1. Ba8Hf3Sb4O24 [I4/mmm]: r²SCAN volume 14.5 Å^3/atom
2. C16H4AgCl4N8 [#88]: r²SCAN+rVV10 Ag 4d PDOS at EF (states/eV/Ag atom) 0.31, C 2p PDOS at EF (states/eV/C atom) 0.098, N 2p PDOS at EF (states/eV/N atom) 0.31, H 1s PDOS at EF (states/eV/H atom) 0.00, Cl 3p PDOS at EF (states/eV/Cl atom) 0.065
3. PuRuF6 [P-1]: r²SCAN Pu-projected spin moment magnitude from a calculation with spin-orbit coupling 4.17 μB, Ru-projected spin moment magnitude from a calculation with spin-orbit coupling 0.57 μB
4. Ca3Au2Sb [P-3m1]: r²SCAN Ca 3d PDOS at EF (states/eV/Ca atom) 0.24, Au 5d PDOS at EF (states/eV/Au atom) 0.024, Sb 5s PDOS at EF (states/eV/Sb atom) 0.009, Sb 5p PDOS at EF (states/eV/Sb atom) 0.10